Computed values

ZnTiPt2 (space group Fm-3m, no. 225)
functional: MACE-MPA-0 (machine-learned potential)
enthalpy of formation: -0.75 eV per atom

L12 NiPt3 (space group Pm-3m), -3.6% biaxial strain in the (110) plane
functional: MEAM (force field)
average volume per atom: 13.8 Å³ per atom

ordered In0.8Ga0.2Sb (space group R3m, no. 160), at 6 GPa
functional: DFT (PBE)
volumetric strain: -11.23 %

ZrPtS4 (space group P3m1)
functional: DFT-LDA
remark: doubtful: the gap is so narrow that the bands may be inverted
effective mass of electrons: 0.54 m₀

HfNbSi2 (space group R-3m)
functional: DFT (PBE)
density of states within about 0.2 eV of the Fermi energy: 0.570 states/eV per atom
average Fermi velocity: 4.008 10⁵ m/s

Mn2Fe5Pt (space group Amm2)
functional: PET-OMat-S (machine-learned potential)
average volume per atom: 12.0 Å³ per atom

MnFe2 (space group C2/m, no. 12), -2.4% biaxial strain in the (010) plane
functional: MEAM (force field)
average volume per atom: 11.8 Å³ per atom

GeSi2 (space group I-4m2, no. 119)
functional: DFT (PBEsol)
harmonic average of the effective mass of holes over crystal directions: 0.175 m₀

ordered In0.5Ga0.5N (space group P3m1, no. 156), +0.5% uniaxial strain along [0001]
functional: revPBE
effective mass of electrons: 0.06 m₀

KYTi2O6 (space group P4/mmm, no. 123), at 3 GPa
functional: MACE-MPA-0 (machine-learned potential)
average volume per atom: 11.7 Å³ per atom

TiSi (space group Cmmm, no. 65)
functional: DFT (PBEsol)
length of lattice vector a: 3.631 Å
cell length b: 4.101 Å
cell parameter along the c axis: 3.787 Å
mass density: 4.474 g/cc
average nearest-neighbor distance: 2.623 Å
shortest Ti nearest-neighbour distance: 2.623 Å
expt.: TiSi (Pnma): density 4.21 g/cm³ (X-ray)

MgGeN2 (space group R3m), at 5 GPa
functional: PET-OMAD-S (machine-learned potential)
lowest optical-branch frequency at the BZ center (negative for an imaginary mode): 134.8 cm-1